Simulation summary

[r2SCAN] orthorhombic La1 O1 S1 (Cmce): highest phonon frequency = 508 cm-1, highest longitudinal phonon frequency at gamma = 508 cm-1, mean phonon frequency = 238 cm-1, Debye temperature of the mean phonon frequency = 456 K, widest phonon gap = 14 cm-1, zero point energy = 44.2 meV/atom
[r²SCAN+U] NiMoF6 (R-3): highest phonon frequency = 669 cm-1, highest longitudinal phonon frequency at gamma = 667 cm-1, mean phonon frequency = 287 cm-1, Debye temperature of the mean phonon frequency = 550 K, widest phonon gap = 0 cm-1, zero point energy = 53.3 meV/atom
[r²SCAN + spin-orbit coupling] monoclinic B2 Mg1 O6 Sr2 (C2/m), mobile holes (h⁺): highest power factor over relaxation time (300 K) = 14 ×10¹⁰ W/(m K² s), highest power factor over relaxation time (600 K) = 32 ×10¹⁰ W/(m K² s), highest power factor over relaxation time (900 K) = 43 ×10¹⁰ W/(m K² s)
[r2SCAN] rhombohedral B1 Be2 F1 O3 (R-3c): highest polar longitudinal frequency = 1460 cm-1
[r²SCAN and HSE06] hexagonal CmCl3 (P6_3/m): highest polar longitudinal frequency = 231 cm-1
[r²SCAN + spin-orbit coupling] monoclinic Hg3 S2 Te1 (Cc) (remark: The undoped crystal's own electrons and holes change the coefficient by 10 μV/K or more up to 10¹⁹ per cm³ at 300 K, up to 10²⁰ at 600 K and up to 10²⁰ at 900 K, and the second set's often at heavier doping and lower temperature too. Those values, of which some even have their sign reversed, hang on the gap, and on giving electrons and holes the same relaxation time. r2SCAN usually makes a gap too narrow): undoped Seebeck coefficient (third, 300 K) = -87 μV/K, undoped Seebeck coefficient (third, 600 K) = -77 μV/K, undoped Seebeck coefficient (third, 900 K) = -71 μV/K
[r²SCAN+rVV10] alpha-ZrNI (Pmmn) (remark: has imaginary modes): most imaginary phonon frequency = -9 cm-1, highest phonon frequency = 758 cm-1, highest longitudinal phonon frequency at gamma = 670 cm-1
[r²SCAN + spin-orbit coupling] orthorhombic Ca1 F3 K1 (Pnma), conduction-band electrons: highest power factor over relaxation time (300 K) = 3.2 ×10¹⁰ W/(m K² s), highest power factor over relaxation time (600 K) = 8.8 ×10¹⁰ W/(m K² s), highest power factor over relaxation time (900 K) = 16 ×10¹⁰ W/(m K² s)
[r²SCAN + spin-orbit coupling] orthorhombic Bi1 La3 O4 Se3 (Amm2), conduction-band electrons: Seebeck coefficient at 900 K (doping 1e+18 per cm³) = -778 μV/K, Seebeck coefficient at 900 K (doping 1e+19 per cm³) = -582 μV/K, Seebeck coefficient at 900 K (doping 1e+20 per cm³) = -385 μV/K, Seebeck coefficient at 900 K (doping 1e+21 per cm³) = -197 μV/K
[HSE06 + spin-orbit coupling] VN (I41md), electrons: highest power factor over relaxation time (300 K) = 22 ×10¹⁰ W/(m K² s), highest power factor over relaxation time (600 K) = 73 ×10¹⁰ W/(m K² s), highest power factor over relaxation time (900 K) = 120 ×10¹⁰ W/(m K² s)
[r²SCAN+rVV10] trigonal As2 Ge2 Se5 (P-3m1): volume = 22.6 Å³ per atom
[r²SCAN+U] MgMn(SeO4)2 (I-4m2): rms displacement along one axis at 298 K (Mg) = 0.110 Å, rms displacement along one axis at 298 K (Mn) = 0.091 Å, rms displacement along one axis at 298 K (Se) = 0.080 Å, rms displacement along one axis at 298 K (O) = 0.114 Å
[r2SCAN] cubic Ba4 Li1 O12 Sb3 (Im-3m): nearest neighbours (Sb–O) = 1.90 Å, nearest neighbours (Li–O) = 2.22 Å, nearest neighbours (Ba–O) = 2.91 Å
[r²SCAN and r²SCAN+rVV10] orthorhombic Cs2 O2 (Immm): static dielectric constant = 6.9
[r2SCAN] AgBO2 (Cc): elastic constant (C44) = 13.7 GPa, elastic constant (C55) = 14.0 GPa, elastic constant (C66) = 7.5 GPa, elastic constant (C15) = 3.7 GPa, elastic constant (C25) = -6.6 GPa, elastic constant (C35) = -12.0 GPa
[HSE06 + spin-orbit coupling] NaLaTiO4 (P4/nmm), electrons: Seebeck coefficient at 900 K (doping 1e+18 per cm³) = -658 μV/K, Seebeck coefficient at 900 K (doping 1e+19 per cm³) = -460 μV/K, Seebeck coefficient at 900 K (doping 1e+20 per cm³) = -262 μV/K, Seebeck coefficient at 900 K (doping 1e+21 per cm³) = -81 μV/K
[r2SCAN] monoclinic Ba1 F8 Sc2 (C2/m), at 300 K: lattice thermal conductivity (a) = 3.3 W/(m K), lattice thermal conductivity (b) = 2.7 W/(m K), lattice thermal conductivity (c) = 3.6 W/(m K)
[HSE06 + spin-orbit coupling] orthorhombic In5 Sr3 (Cmcm), mobile holes (h⁺): highest power factor over relaxation time (300 K) = 0.38 ×10¹⁰ W/(m K² s), highest power factor over relaxation time (600 K) = 2.0 ×10¹⁰ W/(m K² s), highest power factor over relaxation time (900 K) = 5.0 ×10¹⁰ W/(m K² s)
[HSE06 + spin-orbit coupling] rhombohedral B6 Ba2 Ca1 O12 (R-3), mobile holes (h⁺): Seebeck coefficient at 300 K (doping 1e+18 per cm³) = 726 μV/K, Seebeck coefficient at 300 K (doping 1e+19 per cm³) = 528 μV/K, Seebeck coefficient at 300 K (doping 1e+20 per cm³) = 329 μV/K, Seebeck coefficient at 300 K (doping 1e+21 per cm³) = 127 μV/K
[r2SCAN] orthorhombic ordered Mg0.5Zn0.5S (Pmc2_1): electron Frohlich coupling = 0.739, electron polaron binding = 35 meV, electron polaron mass = 0.28 m_e, hole Frohlich coupling = 1.70, hole polaron binding = 81 meV, hole polaron mass = 2.3 m_e
[r²SCAN+rVV10 and r²SCAN] monoclinic Br4 Nb1 O1 Tl1 (C2): largest longitudinal e = 1.34 C/m², largest longitudinal d = 21.8 pC/N, largest shear d = 20.5 pC/N, size of hydrostatic d = 11.3 pC/N, largest longitudinal g = 183 mV m/N, largest thickness coupling k2 = 22.8 %
[r²SCAN + spin-orbit coupling] hexagonal Se2 W1 (P-6m2), mobile holes (h⁺) (remark: The undoped crystal's own electrons and holes change the coefficient by 10 μV/K or more up to 10¹⁸ per cm³ at 900 K, and the second set's often at heavier doping and lower temperature too. Those values hang on the gap, and on giving electrons and holes the same relaxation time. r2SCAN usually makes a gap too narrow. HSE06 gives these bands a gap of 1.42 eV): Seebeck coefficient at 300 K (doping 1e+18 per cm³) = 482 μV/K, Seebeck coefficient at 300 K (doping 1e+19 per cm³) = 290 μV/K, Seebeck coefficient at 300 K (doping 1e+20 per cm³) = 146 μV/K, Seebeck coefficient at 300 K (doping 1e+21 per cm³) = 39 μV/K
[r2SCAN] cubic S2 Sn1 (Fd-3m), at 300 K: cubic forces at classical thermal displacements percent of harmonic = 16, four phonon percent of heat carrying phonons scattering = 4, tunnelling percent of conductivity = 5
[r²SCAN + spin-orbit coupling] orthorhombic C2 Pr1 Rh1 (Amm2) (remark: The undoped crystal's own electrons and holes change the coefficient by 10 μV/K or more up to 10²¹ per cm³ at 300 K, up to 10²¹ at 600 K and up to 10²¹ at 900 K, and the second set's often at heavier doping and lower temperature too. Those values, of which some even have their sign reversed, hang on the overlap, and on giving electrons and holes the same relaxation time. r2SCAN can close a real gap): undoped conductivity over relaxation time (300 K) = 100 ×10¹⁸ per Ω m s, undoped conductivity over relaxation time (600 K) = 100 ×10¹⁸ per Ω m s, undoped conductivity over relaxation time (900 K) = 110 ×10¹⁸ per Ω m s